Q: What does r²SCAN give for PbSnTe2 in Pmma, no. 51 (+1% isotropic strain within the (001) plane)?
A: The energy relative to the unstrained cell is 1.376 meV/atom and the mean in-plane stress, positive in tension is 0.667 GPa.

Q: What does rigid-ion Morse (force field) give for monoclinic ZrO2 (under uniaxial strain of +2.4% in the [100] direction)?
A: The energy relative to the unstrained cell is 5.331 meV/atom and the uniaxial stress, positive in tension is 6.076 GPa.

Q: What does PET-OMAD-S+D3(BJ) (machine-learned potential) give for Cd2Hg2Cl3I5 in Pmm2, no. 25 (+2% isotropic strain within the (001) plane) (remark: doubtful: it relaxed to a cell whose proportions differ from the given one's by over 8%)?
A: The energy relative to the unstrained cell is 0.843 meV/atom and the mean in-plane stress, positive in tension is 0.215 GPa.

Q: What does LDA give for half-Heusler TiCoSb (under uniaxial strain of -2.4% in the [110] direction)?
A: The energy relative to the unstrained cell is 6.050 meV/atom and the uniaxial stress, positive in tension is -4.857 GPa.

Q: What does PBE+D3(BJ) give for LiF2H in R-3m (-1% biaxial strain in the (0001) plane)?
A: The energy relative to the unstrained cell is 0.488 meV/atom and the mean in-plane stress, positive in tension is -0.910 GPa.

Task: estimate the PBE result for YScIn2N4 in Cm, no. 8 (+1% isotropic strain within the (100) plane).
Answer: energy relative to the unstrained cell 2.732 meV/atom and mean in-plane stress, positive in tension 3.464 GPa

Q: What does PBE give for InGaTe2 in I222, no. 23 (under uniaxial strain of +2% in the [100] direction)?
A: The energy relative to the unstrained cell is 1.725 meV/atom and the uniaxial stress, positive in tension is 0.962 GPa.

Q: What does r²SCAN give for KNiPS4 in P42/mnm (+3% biaxial strain in the (001) plane)?
A: The energy relative to the unstrained cell is 9.158 meV/atom and the mean in-plane stress, positive in tension is 1.899 GPa.

Task: estimate the PET-OMat-S (machine-learned potential) result for Re3Co5 in Pmm2 (+2.4% biaxial strain in the (010) plane).
Answer: energy relative to the unstrained cell 17.54 meV/atom and mean in-plane stress, positive in tension 8.870 GPa

Task: estimate the PET-OMat-S (machine-learned potential) result for Zr2MoN3 in P-3m1, no. 164 (uniaxially strained by -2.4% along [0001], zero transverse strain).
Answer: energy relative to the unstrained cell 8.544 meV/atom and uniaxial stress, positive in tension -10.50 GPa

Q: What does PET-OMat-S (machine-learned potential) give for GeSi2N4 in Pm, no. 6 (-3% isotropic strain within the (100) plane)?
A: The energy relative to the unstrained cell is 27.10 meV/atom and the mean in-plane stress, positive in tension is -13.13 GPa.

Q: What does rigid-ion Morse (force field) give for K2NiF4-type Sr2ZrO4 (under uniaxial strain of -0.5% in the [110] direction)?
A: The energy relative to the unstrained cell is 0.188 meV/atom and the uniaxial stress, positive in tension is -0.755 GPa.

Q: What does PBEsol give for Ga7AlP6Sb2 in Pm, no. 6 (-1% isotropic strain within the (001) plane)?
A: The energy relative to the unstrained cell is 2.026 meV/atom and the mean in-plane stress, positive in tension is -1.405 GPa.

Q: What does PET-OMAD-S+D3(BJ) (machine-learned potential) give for NaLiSe in F-43m, no. 216 (-1.5% isotropic strain within the (001) plane)?
A: The energy relative to the unstrained cell is 1.875 meV/atom and the mean in-plane stress, positive in tension is -0.970 GPa.

Task: estimate the PBEsol result for Au6SnGe in Pmm2, no. 25 ((001)-plane biaxial strain: -2.4%, cell clamped out of plane) (remark: doubtful).
Answer: energy relative to the unstrained cell 18.72 meV/atom

Q: What does PBE give for 4H-SiC in P6_3mc, no. 186 ((0001)-plane biaxial strain: +2.4%, cell clamped out of plane)?
A: The energy relative to the unstrained cell is 20.88 meV/atom and the mean in-plane stress, positive in tension is 12.69 GPa.

Task: estimate the CHGNet 0.3.0 (machine-learned potential) result for SrSnHfZrO6 in R3m, no. 160 (-1.5% isotropic strain within the (0001) plane).
Answer: energy relative to the unstrained cell 3.197 meV/atom and mean in-plane stress, positive in tension -2.362 GPa

Q: What does PBE give for CaSrTi2O6 in Pmm2, no. 25 (-0.5% isotropic strain within the (001) plane)?
A: The energy relative to the unstrained cell is 0.346 meV/atom and the mean in-plane stress, positive in tension is -0.919 GPa.

Q: What does GFN1-xTB (tight binding) give for Bi6TeSe5 in P3m1 (+1% biaxial strain in the (0001) plane)?
A: The energy relative to the unstrained cell is 1.147 meV/atom and the mean in-plane stress, positive in tension is 0.668 GPa.

Q: What does PET-OMAD-S (machine-learned potential) give for CdPbSSe in R3m, no. 160 (+2% isotropic strain within the (10-10) plane)?
A: The energy relative to the unstrained cell is 4.826 meV/atom and the mean in-plane stress, positive in tension is 1.602 GPa.

Task: estimate the r²SCAN result for K2Zn6O7 in P4_2/mnm, no. 136 (+0.75% isotropic strain within the (100) plane).
Answer: energy relative to the unstrained cell -0.892 meV/atom and mean in-plane stress, positive in tension 0.822 GPa

Task: estimate the GFN1-xTB (tight binding) result for GeSn7 in P-43m, no. 215 (under uniaxial strain of -1.6% in the [110] direction).
Answer: energy relative to the unstrained cell 1.505 meV/atom and uniaxial stress, positive in tension -0.851 GPa

Q: What does SevenNet-l3i5 (machine-learned potential) give for In4SbBi3 in Amm2 (+0.8% uniaxial strain along [010])?
A: The energy relative to the unstrained cell is 0.093 meV/atom and the uniaxial stress, positive in tension is 0.118 GPa.

Q: What does CHGNet 0.3.0 (machine-learned potential) give for A15 Mo3Si in Pm-3n, no. 223 (-2% isotropic strain within the (110) plane)?
A: The energy relative to the unstrained cell is 10.76 meV/atom and the mean in-plane stress, positive in tension is -5.890 GPa.